DFT results

Q: What does PBE give for a (001) slab of iron cobalt selenide FeCo<sub>2</sub>Se<sub>4</sub> (C2/m) (thickness t = 5.4 Å)?
A: The surface formation energy is 0.63 J/m^2.

Q: What does MACE-MPA-0 (machine-learned potential) give for a (100) slab of lanthanum scandium antimonide LaScSb (I4/mmm) (thickness t = 6.7 Å)?
A: The surface formation energy is 0.84 J/m^2.

Q: What does PBE give for a (100) slab of ZrGa2-type Al<sub>2</sub>Ti (thickness t = 7.9 Å)?
A: The surface formation energy is 1.74 J/m^2.

Q: What does AM05 give for a (001) slab of gallium aluminum sulfide GaAlS<sub>3</sub> (C2/m) (thickness t = 13.5 Å) (remark: doubtful: it includes the strain energy of another functional's geometry)?
A: The surface formation energy is 0.66 J/m^2.

Task: estimate the PBEsol result for the (11-20) surface of Li2SbNbO6 (R-3) (5.1 Å film).
Answer: surface formation energy 0.97 J/m^2

Q: What does SevenNet-l3i5+D3(BJ) (machine-learned potential) give for a (001) slab of low cristobalite (silica) (thickness t = 8.9 Å)?
A: The surface formation energy is 2.11 J/m^2.
Experimentally, SiO2 (phase not stated) has a mean surface energy of 0.2577 J/m² (powder, filler surface in air, sum of dispersion and polar components, gravimetric wetting measurement).

Q: What does PBE give for a (10-10) slab of ordered Hf<sub>0.5</sub>Zr<sub>0.5</sub>N (R-3m) (thickness t = 4.6 Å) (remark: doubtful: it includes the strain energy of another functional's geometry)?
A: The surface formation energy is 2.65 J/m^2.

Task: estimate the PBEsol result for a (100) slab of indium aluminum antimonide In<sub>2</sub>AlSb<sub>3</sub> (I-4m2) (thickness t = 4.5 Å).
Answer: surface formation energy 0.43 J/m^2

Task: estimate the PBE result for a (100) slab of hafnium titanium niobium nitride Hf<sub>3</sub>TiNb<sub>2</sub>N<sub>6</sub> (C2/m) (thickness t = 13.4 Å).
Answer: surface formation energy 1.29 J/m^2

Task: estimate the MACE-MPA-0 (machine-learned potential) result for a (100) slab of MnP-type palladium monogermanide (Pnma) (thickness t = 5.9 Å).
Answer: surface formation energy 1.23 J/m^2

Task: estimate the BLYP result for the (11-20) surface of AuAg3 (R-3m) (5.7 Å film) (remark: doubtful: it includes the strain energy of another functional's geometry).
Answer: surface formation energy 0.68 J/m^2

Q: What does PBEsol+D3 give for the (111) surface of vacancy-ordered double perovskite Cs2TeCl6 (Fm-3m) (18.1 Å film) (remark: doubtful: it includes the strain energy of another functional's geometry)?
A: The surface formation energy is 0.17 J/m^2.

Q: What does PBE give for a (100) slab of Al<sub>2</sub>In<sub>3</sub>As<sub>2</sub>Sb<sub>3</sub> (Imm2) (thickness t = 6.7 Å)?
A: The surface formation energy is 0.48 J/m^2.

Task: estimate the SevenNet-0 (machine-learned potential) result for a (110) slab of intermetallic Li<sub>2</sub>AuGa (F-43m) (thickness t = 10.9 Å).
Answer: surface formation energy 0.55 J/m^2

Q: What does PBE give for a (010) slab of hafnium silicate (Cmmm) (thickness t = 6.5 Å) (remark: doubtful: it includes the strain energy of another functional's geometry)?
A: The surface formation energy is 1.02 J/m^2.

Task: estimate the LDA result for a (001) slab of sodium sulfate (V) (thickness t = 6.2 Å) (remark: doubtful: it includes the strain energy of another functional's geometry).
Answer: surface formation energy 0.49 J/m^2

Task: estimate the MACE-MPA-0 (machine-learned potential) result for the (100) surface of In2GaSb3 (I-4m2) (4.6 Å film).
Answer: surface formation energy 0.34 J/m^2

Q: What does r²SCAN give for a (001) slab of Ta<sub>3</sub>Ge<sub>5</sub>Si (C2) (thickness t = 20.3 Å) (remark: doubtful: it includes the strain energy of another functional's geometry)?
A: The surface formation energy is 1.83 J/m^2.

Task: estimate the PBE result for a (001) slab of ordered Sn<sub>0.5</sub>Ge<sub>0.5</sub>O<sub>2</sub> (P-42<sub>1</sub>m) (thickness t = 18.3 Å) (remark: doubtful: it includes the strain energy of another functional's geometry).
Answer: surface formation energy 2.08 J/m^2

Q: What does r²SCAN give for the (100) surface of LaAu2Si2 (I4/mmm) (8.8 Å film) (remark: doubtful: it includes the strain energy of another functional's geometry)?
A: The surface formation energy is 1.22 J/m^2.

Task: estimate the PBEsol result for a (001) slab of fcc gold (thickness t = 12.5 Å) (remark: doubtful: it includes the strain energy of another functional's geometry).
Answer: surface formation energy 1.21 J/m^2
Experimentally, Au (Fm-3m) has a mean surface energy of 1.41 J/m² (at melting point, in vacuum, zero creep).

Q: What does r²SCAN give for the (010) surface of marcasite-type OsP2 (Pnnm) (14.7 Å film)?
A: The surface formation energy is 2.00 J/m^2.

Q: What does revTPSS give for the (10-10) surface of wurtzite AlN (P63mc) (16.2 Å film) (remark: doubtful: it includes the strain energy of another functional's geometry)?
A: The surface formation energy is 2.31 J/m^2.

Task: estimate the PBEsol result for a (100) slab of lanthanum scandium aluminum oxide LaScAl<sub>2</sub>O<sub>6</sub> (Imm2) (thickness t = 7.9 Å) (remark: doubtful: the cell's symmetry or starting geometry may have kept it from a lower structure).
Answer: surface formation energy 1.67 J/m^2